Computed values

amorphous oxide with a metal composition of In:Ga:Zn = 2:1:2, Zn atom (bonded to 4 O; 3.62 Å from the defect) at an O vacancy holding two H (charge 0; as two H on metals; the missing O was bonded to 3 In and 1 Zn; nearest metals In at 2.0 Å, Zn at 2.1 Å, In at 2.2 Å, In at 2.3 Å and Zn at 3.6 Å)
functional: r²SCAN
remark: not checked against measurements; a learned potential made the glass; with the core hole its sign may differ
initial-state zinc 1s core-electron binding energy minus its mean value in the film without defects: 0.07 eV
initial-state Zn 1s core-level binding energy shift relative to the same atom in the defect-free structure: 0.03 eV

divanadium nitride (No. 162), Si on the vanadium site (Si_{V}), rich limits set by the pure elements or spontaneous vacancies, ignoring other compounds
functional: PBEsol on r2SCAN geometries
remark: not checked against measurements
dissolution energy of Si from bulk Si (V-rich): 2.34 eV
dissolution energy of Si from bulk Si (N-rich): 0.65 eV

amorphous SiO2 with 4.1 OH/nm², band of the symmetric Si-Cl stretch of Cl bonded to Si (the higher in wavenumber of 2 such; one mode per cell) at the reacting site after the step O-H* + Si2Cl6 → O-Si(SiCl3)Cl2* + HCl (SiCl3 = trichlorosilyl), 1.5 nm² cell
functional: GGA-PBEsol
remark: one small patch, and a learned potential made the glass; the product may have lower forms
average bond length for the stretching mode: 2.045 Å

gaseous P(SMe)3⁻, doublet, anion of: tris(methanethiolato)phosphine
functional: ωB97X-D3(BJ)
distance from the P centre to the nearest ligand S atom: 2.107 Å
longest P(center)–S(ligand) distance: 2.779 Å
narrowest S–P–S angle: 99 degrees
max. bond angle S-P-S: 104 degrees

amorphous oxide with a metal composition of In:Ga:Zn = 2:1:3, In atom (bonded to 6 O at 2.11 to 2.53 Å), defect-free, quenched sample 6
functional: r²SCAN
remark: such values missed their lab check, which had only other elements; a learned potential made the glass
¹¹⁵In quadrupolar coupling constant C_Q: 145 MHz
ηQ: 0.74

diniobium nitride (No. 162), C interstitial (C_{i}), C takes a site of N and pushes that atom out, under 1 bar each of CH4 and H2, if no compound forms
functional: r²SCAN
remark: not checked against measurements; the lowest interstitial has a host atom off its site, which may take a high barrier to reach; in the undisturbed crystal it would dissolve less, bind to vacancies more strongly and perhaps move faster; beyond the dilute limit, so only a formal value
log₁₀ solubility of C (C/host atomic ratio) at 100 °C: 0.5
log₁₀ solubility of C (C/host atomic ratio) at 400 °C: 2.7
log₁₀ solubility of C (C/host atomic ratio) at 800 °C: 4.0

As substituting for Si at the coincidence interface of tetragonal MoSi2(110) with TiN(001), substituting on the most compressed Si site, one solute atom per 1.06 nm², matched at 6:12 surface cells, rotated by 1.7°, TiN strained by 2.7% and -3.8%
functional: r²SCAN
remark: not checked against measurements; an idealized interface, with no sites tried inside the TiN
E_seg vs. substitutional solute in bulk MoSi2 (E_seg < 0: segregation favored): -0.05 eV

amorphous In-Ga oxide (In:Ga = 1:1), Ga atom (bonded to 4 O; 3.48 Å from the defect) at interstitial H (charge -1; as H on metal; nearest metals In at 1.8 Å, In at 2.0 Å, Ga at 3.1 Å, Ga at 3.5 Å and Ga at 3.7 Å)
functional: LAK on r2SCAN geometries
remark: such values missed their lab check; a learned potential made the glass; usually not the lowest form at this charge
⁷¹Ga quadrupolar coupling constant C_Q: 22.2 MHz